Simulation summary

With optPBE-vdW, we obtain for the (1 0 0) La2ReO5 surface (I4/m) (8.9 Å thick film) a calculated Eg^dir of 0.947 eV. With GGA-PBEsol, we obtain for a (001) surface slab of SrMgZn (≈8-Å-thick layer with the outermost Sr substituted by Ba, indices in the ordered crystal's lattice basis) a work function of 2.1 eV. Calculations on a neutral Sn vacancy (V(Sn)) in IrPdZnSn (I-4m2) (32-atom cell, chemical potentials of the pure elements) with PET-OMAD-S (machine-learned potential) yield a formation enthalpy of 1.6 eV. Calculations on Sr incorporated on the Ca sublattice (Sr(Ca)) in CaMg3 (P63/mmc) (site fraction 1/12) with PET-OMAD-S (machine-learned potential) yield a ΔE_sub of 0.2 eV.